Simulation summary

[r2SCAN+rVV10] Se4ThY2 (No. 65): magnetization M = 0.00 Bohr magnetons per atom
[r2SCAN+rVV10] AgInTe2 (No. 122): m_h* along the heaviest direction = 0.52 m₀, VB1–VB2 splitting at the VBM = 0.10 eV, smallest vertical gap to the next band up among states near the conduction band edge = 1.49 eV, minimum splitting between the top two valence bands near the VBM = 0.03 eV, absolute CBM offset between spin channels = 0.00 eV, magnitude of the exchange splitting of the valence band edge = 0.00 eV
[HSE06] Cl2MoO2 (No. 33): calculated minimum vertical gap between the valence and conduction bands = 3.60 eV
[r2SCAN] NaO3Ta (No. 160): ρ_calc = 6.80 g/cm^3, decomposition energy (negative if stable) = 23 meV atom⁻¹, cohesive energy E_c = 6.39 eV per atom [measured: NaO3Ta (Pnma): density 7.127 g/cm³ (single crystal)]
[r2SCAN+rVV10] As4K3Pd2 (No. 38): V/N = 30.6 Å³/atom
[Boltzmann equation in PET-MAD, on a structure that the potential relaxed and DFT didn't] Ba2P2Zn (No. 72), temperature: 300: average lattice thermal conductivity at 300 K from the Boltzmann transport equation with a machine-learned potential = 1.89 W/m·K, lattice contribution to the thermal conductivity at 300 K, maximum over all directions (Boltzmann transport, machine-learnt potential) = 2.39 W/m·K, lattice thermal conductivity along the least conductive direction at 300 K (BTE, machine-learned potential) = 1.36 W/m·K, max-to-min anisotropy ratio of the phonon thermal conductivity at 300 K from BTE calculations with a machine-learned force field = 1.75, isotropic average of κ_l at 300 K in the absence of isotopic disorder (MLFF-based Boltzmann transport calculation) = 1.90 W/m·K, average fractional linewidth Γ/ω at T = 300 K from the phonon BTE with an ML potential = 2.8 %
[r2SCAN+rVV10] F2IKO2 (No. 4): lowest zone-center optical phonon frequency = 25 cm^-1, highest Γ-point phonon frequency including LO–TO splitting = 848 cm^-1, mean wavenumber of the polar vibrational modes = 43 cm^-1
[r2SCAN+rVV10, for the best-conducting or the mean polarisation] Bi4Na5 (No. 71): lowest plasmon energy for the most conductive or the average polarisation = 3.54 eV